Simulation summary

Formula & Space group & System & Theory & Remark & Result \\
\hline
amorphous WO$_{3}$ surface bearing 4.1 OH groups per square nanometer, a model of the native oxide on W metal & - & reaction O-H* + MoO2Cl2 → O-MoO2Cl* + HCl at a full inhibitor layer of ethanol (bound by EtOH + OH* → C2H5O* + H2O; 3.4 per nm²), 1.46 nm² cell & r²SCAN+rVV10 & not checked against measurements; one patch of a glass that a learned potential made & transition-state energy (relative to the separated reactants) 0.33 eV; activation barrier (from the adsorbed state) 1.09 eV; shift of the transition-state energy by the inhibitor (inhibited less uninhibited surface, each at its best site) 0.62 eV; reaction energy (from the separated reactants to the adsorbed products) -0.03 eV; reaction energy (from the separated reactants to the separated products) 0.31 eV \\
intermediate of the gas-phase ligand exchange Ni(tmeda)Cl2 + AlH(CH3)2 → NiH(tmeda)Cl + Al(CH3)2Cl & - & triplet, with both the old and the new bonds; tmeda: tetramethylethylenediamine & PBE0-D3(BJ)//ωB97X-D3(BJ) & not checked against measurements & enthalpy at 298 K relative to the separated reactants -136.1 kJ/mol \\
LaNi2Si & R-3m & - & r2SCAN & not checked against measurements & squared Drude plasma energy (along a) 31.9 eV²; squared Drude plasma energy (along c) 10.2 eV² \\
B$_{2}$H$_{6}$/Si(100)-(2×1) with OH and H on opposite ends of each dimer and every OH on the same side of the row & - & coverage 0.85 per nm², intact & rev-vdW-DF2//r²SCAN+rVV10 & not checked against measurements & adsorption energy (negative if bound) -0.26 eV \\
an SnS-type monolayer of GeSe & - & at -2% strain along the armchair axis with the other axis held, in a form with the polar displacement turned along the zigzag axis, on the polar form's lattice & r2SCAN & not checked against measurements; the gap closes away from the polar form, so it's sensitive to the k-mesh & energy relative to the polar form 602.26 meV per 4-atom cell \\
gaseous WMe3⁻ & - & anion of: trimethyltungsten & ωB97M-V//ωB97X-D3(BJ) & spin-contaminated & ground-state spin multiplicity 3 \\
monoclinic ZrO$_{2}$ with a (210) twin boundary & - & - & HSE06 & not checked against measurements & grain boundary energy 1.692 J/m² \\
the reaction Al(N(CH3)2)2* → Al(N(CH3)2)* + N(CH3)2* on Al/Rh-terminated RhAl(110) & - & - & RPBE//rev-vdW-DF2 & - & activation barrier from the adsorbed reactant 0.62 eV \\
a-HfO$_{2}$/a-InGaZn$_{4}$O$_{7}$ stack & - & Hf atom (bonded to 5 O at 2.02 to 2.42 Å and 1 N at 2.16 Å; bonded to the added N; 0.3 Å into the amorphous HfO2 from the interface) at an O vacancy with added NH (charge 0; 1.2 Å into the amorphous InGaZn4O7 from the interface) in a stack & r²SCAN ΔSCF on HSE06 geometries & atoms' shifts narrowly missed their lab check; one small model of the interface; the frozen core made Hf's shifts 21% too large in test molecules & core-level Hf 4f binding-energy shift (relative to the mean line inside the amorphous HfO2 without the defect) -0.08 eV \\
gas-phase ion-pair formation e⁻ + Zr(MeCp)Me → ZrMe⁺ + MeCp⁻ + e⁻ & - & - & PBE0-D3(BJ)//ωB97X-D3(BJ) & not checked against measurements & thermochemical threshold energy at 0 K 9.10 eV \\
am-InGaZnO$_{4}$ & - & O atom (bonded to 2 In, 1 Ga and 1 Zn; 2.91 Å from the defect) at interstitial H (charge -1; as H on metal; nearest metals Zn at 1.7 Å, In at 2.1 Å, Zn at 2.9 Å, Ga at 3.0 Å and In at 3.2 Å) & r2SCAN & such values missed their lab check; a learned potential made the glass; usually not the lowest form at this charge; includes a lasting rearrangement of the glass & quadrupole coupling C_Q of ¹⁷O -1.37 MHz; field-gradient asymmetry η 0.33 \\
calcium-doped tetragonal ZrO$_{2}$ (space group P42/nmc) with Ca on 6.25% of its cation sites and compensating vacancies on 3.12% of its O sites & - & clamped to the polar phase's (111) plane at +2% biaxial strain, in its own lowest orientation, one quasi-random Zr30Ca2O62 cell & r²SCAN+rVV10 & not checked against measurements; the tetragonal cell is distorted, and is tetragonal only on average & mean optical permittivity 4.92 \\
adsorbed NH$_{2}$ on bare Ru(0001) & - & coverage 0.99 per nm², intact & vdW-DF2 & - & shortest bond from adsorbate N to surface Ru 2.17 Å \\
gaseous In(SiMe3)Cl2 & - & name: dichloro(trimethylsilyl)indium & ωB97M-V//ωB97X-D3(BJ) & - & share of the orbital emptied by vertical ionization that lies outside the free atoms' occupied shells 4 %; root-mean-square radius of the orbital emptied by vertical ionization 2.5 Å \\
zinc-blende InP & F-43m & P on In's site, charge +2 & r2SCAN & - & Bader charge of P (one atom 0.0 Å from the defect's centre) 0.09 e; Bader charge of P (mean over 4 atoms 2.2 Å from the defect's centre) -0.54 e; Bader charge of In (mean over 11 atoms 4.1 Å from the defect's centre) 0.82 e \\
electron-impact ion-pair formation from gas-phase SiF$_{2}$ClI giving SiF$_{2}$I⁺ and Cl⁻ & - & - & r²SCAN-D4//ωB97X-D3(BJ) & not checked against measurements & thermochemical threshold energy at 0 K 9.35 eV \\
I⁻ formation from gas-phase AuI by electron attachment with loss of atomic Au & - & - & CCSD(T)//ωB97X-D3(BJ) & not checked against measurements & thermochemical threshold energy at 0 K -0.63 eV \\
amorphous In-Ga-Zn oxide (In:Ga:Zn = 5:1:3) & - & In atom (bonded to 5 O; 3.95 Å from the defect) at interstitial H (charge -1; as a hydroxyl; nearest metals In at 2.5 Å, In at 2.6 Å, In at 2.6 Å, In at 2.7 Å and Zn at 3.4 Å) & r2SCAN & such values missed their lab check, which had only other elements; a learned potential made the glass; it may ionize in a larger cell; metals trap two of the electrons, and in HSE06 such forms are almost never as stable as charge +1; includes a lasting rearrangement of the glass; the sign means little, as η is near 1 & quadrupole coupling C_Q of ¹¹⁵In 240 MHz; field-gradient asymmetry η 0.95 \\
TiI adsorbed on the Al-terminated (110) surface of γ-TiAl & - & - & r²SCAN+rVV10//rev-vdW-DF2 & the same calculation in rev-vdW-DF2 missed its lab check; the energy of spin polarization is rev-vdW-DF2's; the slab's lower magnetic state isn't used & formation energy (against Ti(s), HI(g) and H2(g)) -1.84 eV \\
gas-phase reaction Ru(C2H5)Cp(CO)2 + cyclo[NHSiH2NHSiH2] → Ru(NHSiH2NHSiH2CH2CH3)Cp(CO)2 & - & second reactant: a molecular model of a silazane ring of two Si; surface modeled: silicon nitride & transition-state theory with Eckart tunneling on PBE0-D3(BJ)//ωB97X-D3(BJ) & not checked against measurements; a structure keeps a stray imaginary mode & log10 of the rate constant in cm³ molecule⁻¹ s⁻¹ (100 °C, high-pressure limit) -43.5; log10 of the rate constant in cm³ molecule⁻¹ s⁻¹ (200 °C, high-pressure limit) -37.7; log10 of the rate constant in cm³ molecule⁻¹ s⁻¹ (300 °C, high-pressure limit) -33.9; log10 of the rate constant in cm³ molecule⁻¹ s⁻¹ (400 °C, high-pressure limit) -31.2 \\
addition MoO$_{2}$I$_{2}$(g) + NH$_{3}$(g) → MoO(NH$_{2}$)(OH)I$_{2}$(g) & - & - & transition-state theory with Eckart tunneling on PW6B95-D3(BJ)//ωB97X-D3(BJ) & not checked against measurements; may be far slower at low pressure & log10 of the rate constant in cm³ molecule⁻¹ s⁻¹ (100 °C, high-pressure limit) -27.2; log10 of the rate constant in cm³ molecule⁻¹ s⁻¹ (200 °C, high-pressure limit) -24.4; log10 of the rate constant in cm³ molecule⁻¹ s⁻¹ (300 °C, high-pressure limit) -22.5; log10 of the rate constant in cm³ molecule⁻¹ s⁻¹ (400 °C, high-pressure limit) -21.1 \\
surface decomposition of SiHBr$_{2}$* to SiHBr* + Br* on the Si termination of tetragonal-phase MoSi$_{2}$(112) & - & - & rev-vdW-DF2 & this method missed its lab check; the saddle is mainly another motion than the bond's breaking & activation barrier from the adsorbed reactant 0.12 eV \\
rutile TiO2 with 2 Al for Ti and 1 O vacancy in 16 formula units & - & lowest arrangement found, (110) film clamped to the lattice of IrO2, space group Cm, the ideal rutile cell's axes a ≤ b, single domain at 0 K and fixed strain & PBEsol & the same calculation in r2SCAN+rVV10 missed its lab check; the rutile cell can't hold a distortion that may lower it; for one orientation of the dopants; the cell is polar, so this may be a frozen ferroelectric's response; undoped rutile TiO2 comes out much too soft & lowest principal static permittivity 46.7; middle principal static permittivity 70.3; highest principal static permittivity 74.4 \\
dissociation of adsorbed CHNH$_{2}$ into adsorbed CHNH and H on Ni(111) & - & - & RPBE//rev-vdW-DF2 & not checked against measurements & reaction energy (each species adsorbed separately) -0.24 eV \\